Q: What does LAK on r²SCAN geometries give for a Zn atom (bonded to 3 O and 1 H; to 4 O without the defect; 1.69 Å from the defect) at an O vacancy holding two H (charge 0; as two H on metals; the missing O was bonded to 3 In and 1 Ga; nearest metals Ga at 1.7 Å, In at 2.1 Å, In at 2.3 Å, In at 2.6 Å and Zn at 3.4 Å) in amorphous InGaZnO4 (remark: such values missed their lab check; a learned potential made the glass)?
A: The ⁶⁷Zn quadrupolar coupling constant C_Q is 16.7 MHz.

Q: What does PBE0-D3(BJ)//ωB97X-D3(BJ) give for gaseous C2H3 (name: vinyl radical) (remark: this method's mean absolute error is over its lab check's limit)?
A: The AEA is 0.52 eV.

Task: estimate the PBEsol on rescaled r²SCAN geometries (VASP) result for Sn substituting for Si at the (0001) triple Shockley-type stacking fault, (5,3) in Zhdanov notation, in CSi in P6_3mc (4H polytype, Zhdanov numbers counted towards the Si face, charge 0, relative to its hexagonal site in the bulk) (remark: not checked against measurements).
Answer: site energy E_site in cubic (ABC) stacking at a distance of 0.9 Å from the central plane of the fault in the anion-face direction 0.040 eV and segregation energy in a hexagonally stacked layer 1.6 Å from the fault centre towards the cation face -0.002 eV

Task: estimate the PBE0-D3(BJ)//ωB97X-D3(BJ) result for the polar dissociation of an isolated BF(OH) molecule to BF⁺ and OH⁻ by electron impact (remark: not checked against measurements).
Answer: thermochemical reaction threshold ΔE(0 K) 13.51 eV

Task: estimate the HSE06 on r²SCAN+rVV10 geometries result for Al-doped polar orthorhombic ZrO2 (Pca2₁) with Al on 6.25% of cation sites and charge-compensating vacancies on 1.56% of O sites ((001) film at +2% biaxial strain, one quasi-random Zr30Al2O63 cell) (remark: not checked against measurements; the polar phase is strongly distorted).
Answer: computed band gap E_g (counting any defect levels) 5.05 eV

Task: estimate the rev-vdW-DF2 result for a MoSe2/WSe2/MoSe2 trilayer with AbA CaC AbA stacking (sites lettered from the bottom, anions in capitals, strained to a common lattice) (remark: not checked against measurements).
Answer: lattice parameter 3.296 Å, interlayer binding energy per interface 22.48 meV/Å², potential step (top vacuum minus bottom vacuum) 0.0 mV and out-of-plane dipole moment per unit area P_2D (positive upward) 0.000 pC/m

Task: estimate the DD-PBE0 on HSE06 geometries result for an O self-interstitial in hexagonal La2O3 (charge +1, spin 1/2, about Ci symmetry, nucleus: La with 7 O at 2.37 to 2.75 Å, 4.11 Å from the atom with the most spin, mean of 2 alike) (remark: this charge is never the stable one).
Answer: local spin population from Voronoi analysis 0.000 electrons

Q: What does transition-state theory on rev-vdW-DF2//r²SCAN+rVV10 give for the reaction HfCl4 → HfCl3* + Cl* (with further changes of bonds) on bare NiSi(010), in the setting Pnma, whose b is the shortest axis (1.13 nm² cell, gas at 10 Pa) (remark: this method missed its lab check on sticking probabilities; includes a rearrangement of the surface; other bonds change too; the product can fall back, so it assumes a further step that takes 1 s; the product is barely a minimum; the slab has a lower form)?
A: The log10(r_net / s⁻¹) per site at 150 °C, competing reactions neglected is -3.4, the log10(r_net / s⁻¹) per site at 250 °C, competing reactions neglected is -2.6, the log10(r_net / s⁻¹) per site at 350 °C, competing reactions neglected is -3.3 and the log10(r_net / s⁻¹) per site at 450 °C, competing reactions neglected is -4.6.